According to r²SCAN, Be12Ta (space group I4/mmm) has a resistivity times mean free path along worst axis of 21.1 ×10⁻¹⁶ Ω m².

At the r²SCAN level, HgNa3F6 (space group R3) shows a site moments (Hg) of 0.29 μB.

According to r²SCAN, Be2AgCsF6 (space group C2/c) has a formation energy of -2.96 eV per atom.

According to r2SCAN+U+rVV10 shifted to the HSE06 gap, CrCs2Cl4F2 (space group C2/m) has a refractive index at 589 nm (at 40° from a) of 1.84, a refractive index at 589 nm (at 29° from c) of 2.04 and a refractive index at 589 nm (along b) of 2.11.